DFT results

When GaAs₀.₃₇₅P₀.₅Sb₀.₁₂₅/Al₀.₈₇₅Ga₀.₁₂₅As₀.₅₆₂₅P₀.₄₃₇₅, pseudomorphic on GaAs(001) is calculated with HSE06+SOC, the CBO (Al₀.₈₇₅Ga₀.₁₂₅As₀.₅₆₂₅P₀.₄₃₇₅ − GaAs₀.₃₇₅P₀.₅Sb₀.₁₂₅) is -0.330 eV, the VBO (GaAs₀.₃₇₅P₀.₅Sb₀.₁₂₅ − Al₀.₈₇₅Ga₀.₁₂₅As₀.₅₆₂₅P₀.₄₃₇₅) is 0.611 eV, the calculated Eg(GaAs₀.₃₇₅P₀.₅Sb₀.₁₂₅) is 1.619 eV and the calculated Eg(Al₀.₈₇₅Ga₀.₁₂₅As₀.₅₆₂₅P₀.₄₃₇₅) is 1.901 eV.
When PbHf₀.₂₅Sn₀.₇₅O₃/PbSnO₃, pseudomorphic on PbHf₀.₂₅Sn₀.₇₅O₃(001) is calculated with a dielectric-dependent hybrid+SOC (remark: this method failed a lab check: barrier for electrons), the CBO (PbSnO₃ − PbHf₀.₂₅Sn₀.₇₅O₃) is -0.805 eV.
When SiGe (Ge fraction 0.84375)/SiGe (Ge fraction 0.5), pseudomorphic on Ge(001) is calculated with HSE06+SOC, the CBO (Si₀.₅Ge₀.₅ − Si₀.₁₅₆₂₅Ge₀.₈₄₃₇₅) is -0.366 eV, the VBO (Si₀.₁₅₆₂₅Ge₀.₈₄₃₇₅ − Si₀.₅Ge₀.₅) is 0.190 eV, the calculated Eg(Si₀.₁₅₆₂₅Ge₀.₈₄₃₇₅) is 0.844 eV and the calculated Eg(Si₀.₅Ge₀.₅) is 0.668 eV.
We ran a dielectric-dependent hybrid+SOC on β-In0.25Ga1.75O3/β-Al0.75Ga1.25O3 on β-Ga2O3(−201) and found that its CBO (β-Al₀.₇₅Ga₁.₂₅O₃ − β-In₀.₂₅Ga₁.₇₅O₃) is 0.618 eV, its calculated Eg(β-In₀.₂₅Ga₁.₇₅O₃) is 4.871 eV and its calculated Eg(β-Al₀.₇₅Ga₁.₂₅O₃) is 5.731 eV.
We ran a dielectric-dependent hybrid+SOC on β-(Al₀.₇₅In₀.₂₅)₂O₃/β-Al₁.₂₅In₀.₅Ga₀.₂₅O₃, pseudomorphic on β-Ga₂O₃(001) and found that its CBO (β-Al1.25In0.5Ga0.25O3 − β-(Al0.75In0.25)2O3) is -0.355 eV, its calculated Eg(β-(Al0.75In0.25)2O3) is 6.107 eV and its calculated Eg(β-Al₁.₂₅In₀.₅Ga₀.₂₅O₃) is 5.597 eV.
When In0.5Ga0.5P/GaAs on GaAs(110) is calculated with HSE06+SOC, the CBO (GaAs − In₀.₅Ga₀.₅P) is -0.180 eV, the VBO (In₀.₅Ga₀.₅P − GaAs) is -0.461 eV, the calculated Eg(In₀.₅Ga₀.₅P) is 1.945 eV and the calculated Eg(GaAs) is 1.304 eV. Experiment gives the interface of GaAs with Ga0.5In0.5P a conduction band offset of 108 meV (Ga0.5In0.5P's edge is the higher, composition x about 0.5, internal photoemission) and a valence band offset of 0.3 eV (GaAs's edge is the higher, lattice-matched).
We ran HSE06+SOC on InGaP (In fraction 0.125)/AlP, pseudomorphic on AlP(001) and found that its CBO (AlP − In₀.₁₂₅Ga₀.₈₇₅P) is -0.558 eV, its VBO (In₀.₁₂₅Ga₀.₈₇₅P − AlP) is 0.644 eV, its calculated Eg(In₀.₁₂₅Ga₀.₈₇₅P) is 2.164 eV and its calculated Eg(AlP) is 2.250 eV.
We ran a dielectric-dependent hybrid+SOC on β-(Al₀.₁₂₅Ga₀.₈₇₅)₂O₃/β-AlGaO₃, pseudomorphic on β-AlGaO₃(2̄01) and found that its CBO (β-AlGaO3 − β-(Al0.125Ga0.875)2O3) is 0.676 eV, its calculated Eg(β-(Al0.125Ga0.875)2O3) is 5.458 eV and its calculated Eg(β-AlGaO₃) is 6.335 eV.
We ran HSE06+SOC on In₀.₁₂₅Al₀.₄₃₇₅Ga₀.₄₃₇₅P₀.₈₇₅Sb₀.₁₂₅/MgSTe (Te fraction 0.125), pseudomorphic on Ge(110) (remark: this method failed a lab check: barrier for electrons) and found that its CBO (MgS₀.₈₇₅Te₀.₁₂₅ − In₀.₁₂₅Al₀.₄₃₇₅Ga₀.₄₃₇₅P₀.₈₇₅Sb₀.₁₂₅) is 0.215 eV.
When MgS0.25Se0.75/Hg0.125Zn0.3125Mg0.5625Se on InP(110) is calculated with HSE06+SOC, the CBO (Hg₀.₁₂₅Zn₀.₃₁₂₅Mg₀.₅₆₂₅Se − MgS₀.₂₅Se₀.₇₅) is -0.597 eV, the VBO (MgS₀.₂₅Se₀.₇₅ − Hg₀.₁₂₅Zn₀.₃₁₂₅Mg₀.₅₆₂₅Se) is -0.631 eV, the calculated Eg(MgS₀.₂₅Se₀.₇₅) is 3.614 eV and the calculated Eg(Hg₀.₁₂₅Zn₀.₃₁₂₅Mg₀.₅₆₂₅Se) is 2.386 eV.
We ran HSE06+SOC on AlGaAs (Al fraction 0.25)/Al₀.₅Ga₀.₅As₀.₆₈₇₅P₀.₃₁₂₅, pseudomorphic on GaAs(110) and found that its CBO (Al₀.₅Ga₀.₅As₀.₆₈₇₅P₀.₃₁₂₅ − Al₀.₂₅Ga₀.₇₅As) is 0.092 eV, its VBO (Al₀.₂₅Ga₀.₇₅As − Al₀.₅Ga₀.₅As₀.₆₈₇₅P₀.₃₁₂₅) is 0.249 eV, its calculated Eg(Al₀.₂₅Ga₀.₇₅As) is 1.624 eV and its calculated Eg(Al₀.₅Ga₀.₅As₀.₆₈₇₅P₀.₃₁₂₅) is 1.965 eV.
When β-Al0.25In0.5Ga1.25O3/β-Al0.25In0.25Ga1.5O3 on β-Al0.25In0.25Ga1.5O3(010) is calculated with a dielectric-dependent hybrid+SOC, the CBO (β-Al₀.₂₅In₀.₂₅Ga₁.₅O₃ − β-Al₀.₂₅In₀.₅Ga₁.₂₅O₃) is 0.263 eV, the calculated Eg(β-Al₀.₂₅In₀.₅Ga₁.₂₅O₃) is 4.570 eV and the calculated Eg(β-Al₀.₂₅In₀.₂₅Ga₁.₅O₃) is 4.944 eV.
When MgS/MgSSe (Se fraction 0.1875), pseudomorphic on ZnS₀.₅₆₂₅Se₀.₄₃₇₅(001) is calculated with HSE06+SOC, the CBO (MgS₀.₈₁₂₅Se₀.₁₈₇₅ − MgS) is -0.065 eV, the VBO (MgS − MgS₀.₈₁₂₅Se₀.₁₈₇₅) is -0.509 eV, the calculated Eg(MgS) is 4.544 eV and the calculated Eg(MgS₀.₈₁₂₅Se₀.₁₈₇₅) is 3.970 eV.
We ran HSE06+SOC on GaAsSb (Sb fraction 0.4375)/GaAsSb (Sb fraction 0.25), pseudomorphic on InP(001) and found that its CBO (GaAs₀.₇₅Sb₀.₂₅ − GaAs₀.₅₆₂₅Sb₀.₄₃₇₅) is -0.142 eV, its VBO (GaAs₀.₅₆₂₅Sb₀.₄₃₇₅ − GaAs₀.₇₅Sb₀.₂₅) is 0.051 eV, its calculated Eg(GaAs₀.₅₆₂₅Sb₀.₄₃₇₅) is 0.690 eV and its calculated Eg(GaAs₀.₇₅Sb₀.₂₅) is 0.600 eV.
When CaTiO₃/AgSbO₃, pseudomorphic on CaTiO₃(001) is calculated with a dielectric-dependent hybrid+SOC (remark: this method failed a lab check: barrier for electrons), the CBO (AgSbO₃ − CaTiO₃) is -2.171 eV.
When InAlP (In fraction 0.875)/In₀.₄₃₇₅Ga₀.₅₆₂₅As₀.₉₃₇₅P₀.₀₆₂₅, pseudomorphic on In₀.₈₇₅Al₀.₁₂₅P(001) is calculated with HSE06+SOC, the CBO (In₀.₄₃₇₅Ga₀.₅₆₂₅As₀.₉₃₇₅P₀.₀₆₂₅ − In₀.₈₇₅Al₀.₁₂₅P) is -0.400 eV, the VBO (In₀.₈₇₅Al₀.₁₂₅P − In₀.₄₃₇₅Ga₀.₅₆₂₅As₀.₉₃₇₅P₀.₀₆₂₅) is -0.483 eV, the calculated Eg(In₀.₈₇₅Al₀.₁₂₅P) is 1.667 eV and the calculated Eg(In₀.₄₃₇₅Ga₀.₅₆₂₅As₀.₉₃₇₅P₀.₀₆₂₅) is 0.784 eV.
When AlGaSb (Al fraction 0.5625)/InAsSb (Sb fraction 0.375), pseudomorphic on GaSb(001) is calculated with HSE06+SOC (remark: a layer has next to no gap), the CBO (InAs₀.₆₂₅Sb₀.₃₇₅ − Al₀.₅₆₂₅Ga₀.₄₃₇₅Sb) is -1.170 eV, the VBO (Al₀.₅₆₂₅Ga₀.₄₃₇₅Sb − InAs₀.₆₂₅Sb₀.₃₇₅) is -0.040 eV, the calculated Eg(Al₀.₅₆₂₅Ga₀.₄₃₇₅Sb) is 1.232 eV and the calculated Eg(InAs₀.₆₂₅Sb₀.₃₇₅) is 0.022 eV.
When SrGeO₃/K₀.₅Na₀.₅Ta₀.₂₅Nb₀.₇₅O₃, pseudomorphic on SrTiO₃(001) is calculated with a dielectric-dependent hybrid+SOC (remark: this method failed a lab check: barrier for electrons), the CBO (K₀.₅Na₀.₅Ta₀.₂₅Nb₀.₇₅O₃ − SrGeO₃) is 0.868 eV.
When SiGe (Ge fraction 0.59375)/SiGe (Ge fraction 0.34375), pseudomorphic on Si₀.₇₅Ge₀.₂₅(001) is calculated with HSE06+SOC, the CBO (Si₀.₆₅₆₂₅Ge₀.₃₄₃₇₅ − Si₀.₄₀₆₂₅Ge₀.₅₉₃₇₅) is -0.095 eV, the VBO (Si₀.₄₀₆₂₅Ge₀.₅₉₃₇₅ − Si₀.₆₅₆₂₅Ge₀.₃₄₃₇₅) is 0.257 eV, the calculated Eg(Si₀.₄₀₆₂₅Ge₀.₅₉₃₇₅) is 0.834 eV and the calculated Eg(Si₀.₆₅₆₂₅Ge₀.₃₄₃₇₅) is 0.996 eV.
We ran HSE06+SOC on Ge/SiGe (Ge fraction 0.25), pseudomorphic on Ge(001) and found that its CBO (Si₀.₇₅Ge₀.₂₅ − Ge) is -0.575 eV, its VBO (Ge − Si₀.₇₅Ge₀.₂₅) is 0.396 eV, its calculated Eg(Ge) is 0.716 eV and its calculated Eg(Si₀.₇₅Ge₀.₂₅) is 0.537 eV.
We ran HSE06+SOC on MgSe/InP on InP(110) (remark: this method failed a lab check: barrier for electrons) and found that its CBO (InP − MgSe) is -0.768 eV.
When CaHfO₃/La₀.₅Y₀.₅Al₀.₂₅Lu₀.₇₅O₃, pseudomorphic on La₀.₅Y₀.₅Al₀.₂₅Lu₀.₇₅O₃(001) is calculated with a dielectric-dependent hybrid+SOC (remark: this method failed a lab check: barrier for electrons), the CBO (La₀.₅Y₀.₅Al₀.₂₅Lu₀.₇₅O₃ − CaHfO₃) is 0.625 eV.
When InGaP (In fraction 0.8125)/InAlAs (In fraction 0.4375), pseudomorphic on InP(001) is calculated with HSE06+SOC, the CBO (In₀.₄₃₇₅Al₀.₅₆₂₅As − In₀.₈₁₂₅Ga₀.₁₈₇₅P) is 0.247 eV, the VBO (In₀.₈₁₂₅Ga₀.₁₈₇₅P − In₀.₄₃₇₅Al₀.₅₆₂₅As) is -0.087 eV, the calculated Eg(In₀.₈₁₂₅Ga₀.₁₈₇₅P) is 1.368 eV and the calculated Eg(In₀.₄₃₇₅Al₀.₅₆₂₅As) is 1.528 eV.
When GaSb/In₀.₄₃₇₅Al₀.₅₆₂₅P₀.₁₈₇₅Sb₀.₈₁₂₅, pseudomorphic on GaSb(110) is calculated with HSE06+SOC, the CBO (In₀.₄₃₇₅Al₀.₅₆₂₅P₀.₁₈₇₅Sb₀.₈₁₂₅ − GaSb) is 0.316 eV, the VBO (GaSb − In₀.₄₃₇₅Al₀.₅₆₂₅P₀.₁₈₇₅Sb₀.₈₁₂₅) is 0.258 eV, the calculated Eg(GaSb) is 0.593 eV and the calculated Eg(In₀.₄₃₇₅Al₀.₅₆₂₅P₀.₁₈₇₅Sb₀.₈₁₂₅) is 1.167 eV.